Simulation summary

monoclinic gallium oxide, Mo on the Ga site, Ga sublattice position coordinated by 6 O atoms, mean separation 2.00 Å, total spin magnetization 2 μB (charge state +1), 3 μB (charge state 0)
functional: DD-r2SCAN + one-dimensional multiphonon theory with HSE06 coupling
remark: other routes probably dominate; such values missed their lab check badly, and real capture can be far faster
direct multiphonon capture cross-section at 300 K (electron capture at charge +1): 2.2e-16 cm²

Ge4SeS3 (P-1), Ta on Ge's site, an ordered alloy, on the 2i site with 3 S neighbours at a mean 2.44 Å
functional: r2SCAN+rVV10
distance from the Ta atom to its nearest neighbour, S (charge +3): 2.28 Å
displacement of the Ta atom from the lattice site (charge +3): 0.77 Å
distance from the Ta atom to its nearest neighbour, S (charge +2): 2.36 Å
displacement of the Ta atom from the lattice site (charge +2): 0.62 Å
distance from the Ta atom to its nearest neighbour, S (charge +1): 2.39 Å
displacement of the Ta atom from the lattice site (charge +1): 0.76 Å

Ir(111) (clean surface), ordered monolayer of the alkyne C12H5F17 (R-C≡CH → RCC* + ½ H2, R = 1H,1H,2H,2H-perfluorodecyl), 1-molecule cell, 2.24 molecules/nm²
functional: optB88-vdW on rev-vdW-DF2 geometries
remark: not checked against measurements; noisy by about 0.05 eV
work function of the uncoated surface: 5.77 eV

the gas-phase dissociative electron attachment e⁻ + YCl3(NHMe2) → YCl3⁻ + HNMe2
functional: CCSD(T)//ωB97X-D3(BJ)
remark: not checked against measurements
thermochemical threshold energy at 0 K: 0.21 eV

solid Ag3(C5HF6N2)3 (C5HF6N2 has SMILES FC(F)(F)c1cc(C(F)(F)F)[n-]n1), crystalline molecular solid, P-1, 2 formula units per primitive unit cell, crystallographic disorder removed in the model
functional: PBE0-D4//rev-vdW-DF2
remark: the same calculation in rev-vdW-DF2 missed its lab check on differences between like compounds; melting and decomposition are ignored; this method overstates metal-organics' vapor pressures, on average over tenfold; a very soft mode may overstate the entropy and pressure
log10 of the vapor pressure in Pa (25 °C): -4.7
log10 of the vapor pressure in Pa (100 °C): 0.7
log10 of the vapor pressure in Pa (150 °C): 3.2
log10 of the vapor pressure in Pa (200 °C): 5.1
sublimation temperature at a vapor pressure of 1 Torr: 401 K

rutile MgF2 (P42/mnm), Br on F's site
functional: r2SCAN
unpaired electrons (charge +4): 0.0
unpaired electrons (charge +3): 1
unpaired electrons (charge +2): 0.0
unpaired electrons (charge +1): 1
unpaired electrons (charge 0): 0.0
local moment on the Br atom (charge +3, in its PAW sphere): 0.53 μB

rutile SnO2 (P42/mnm), Tc on Sn's site, charge +2, spin 1/2, about D2h symmetry
functional: DD-PBE0 on HSE06 geometries
net spin on all the O atoms: 0.11 electrons
net spin on all the Sn atoms: 0.05 electrons
net spin on all the Tc atoms: 0.84 electrons

a-InZnO (In:Zn = 1:5), Zn atom (bonded to 4 O; 3.50 Å from the defect) at an O vacancy (charge +2; the missing O was bonded to 2 In and 2 Zn; nearest metals In at 2.2 Å, Zn at 2.2 Å, In at 2.4 Å, Zn at 2.5 Å and Zn at 3.2 Å)
functional: HSE06 on r2SCAN geometries
remark: such values missed their lab check; a learned potential made the glass; the structure isn't a minimum in HSE06
quadrupole coupling C_Q of ⁶⁷Zn: 33.8 MHz